Calculated properties

TaZrN3 in No. 73 by r2SCAN meta-GGA → bulk modulus K 258 GPa